Simulation summary

[r2SCAN meta-GGA] LaTiGe3 in P63/mmc: rms displacement along one axis at 298 K (La) = 0.079 Å, rms displacement along one axis at 298 K (Ti) = 0.067 Å, rms displacement along one axis at 298 K (Ge) = 0.077 Å
[r2SCAN meta-GGA] Ag2Zn3F8 in C2/m: rms displacement along one axis at 298 K (Ag) = 0.162 Å, rms displacement along one axis at 298 K (Zn) = 0.136 Å, rms displacement along one axis at 298 K (F) = 0.156 Å
[r2SCAN meta-GGA] Mg₃MoO₆ in R3: rms displacement along one axis at 298 K (Mg) = 0.075 Å, rms displacement along one axis at 298 K (Mo) = 0.058 Å, rms displacement along one axis at 298 K (O) = 0.074 Å
[r2SCAN meta-GGA] Rb₃ZnH₅ in I4/mcm: rms displacement along one axis at 298 K (Rb) = 0.171 Å, rms displacement along one axis at 298 K (Zn) = 0.142 Å, rms displacement along one axis at 298 K (H) = 0.225 Å
[r2SCAN+U] NiMnF₆ in R3̄: rms displacement along one axis at 298 K (Ni) = 0.079 Å, rms displacement along one axis at 298 K (Mn) = 0.072 Å, rms displacement along one axis at 298 K (F) = 0.102 Å
[r2SCAN meta-GGA] BaNb₄O₆ in P4/mmm: rms displacement along one axis at 298 K (Ba) = 0.080 Å, rms displacement along one axis at 298 K (Nb) = 0.052 Å, rms displacement along one axis at 298 K (O) = 0.071 Å
[r2SCAN meta-GGA] SrMg₅P₄ in P3̄m1: rms displacement along one axis at 298 K (Sr) = 0.089 Å, rms displacement along one axis at 298 K (Mg) = 0.105 Å, rms displacement along one axis at 298 K (P) = 0.088 Å
[r2SCAN+rVV10] Zn(H2PO4)2·2H2O in P21/c: rms displacement along one axis at 298 K (Zn) = 0.099 Å, rms displacement along one axis at 298 K (H) = 0.162 Å, rms displacement along one axis at 298 K (P) = 0.095 Å, rms displacement along one axis at 298 K (O) = 0.124 Å
[r2SCAN meta-GGA] LaCoAl₄ in Pmma: rms displacement along one axis at 298 K (La) = 0.078 Å, rms displacement along one axis at 298 K (Co) = 0.069 Å, rms displacement along one axis at 298 K (Al) = 0.080 Å
[r2SCAN+rVV10] ordered TlTe₀.₅S₁.₅ in Pnma: rms displacement along one axis at 298 K (Tl) = 0.163 Å, rms displacement along one axis at 298 K (Te) = 0.125 Å, rms displacement along one axis at 298 K (S) = 0.146 Å
[r2SCAN meta-GGA] V₂GeC in P6₃/mmc: rms displacement along one axis at 298 K (V) = 0.058 Å, rms displacement along one axis at 298 K (Ge) = 0.070 Å, rms displacement along one axis at 298 K (C) = 0.063 Å
[r2SCAN meta-GGA] Sc₄SbN₃ in P6₃/mmc: rms displacement along one axis at 298 K (Sc) = 0.060 Å, rms displacement along one axis at 298 K (Sb) = 0.073 Å, rms displacement along one axis at 298 K (N) = 0.065 Å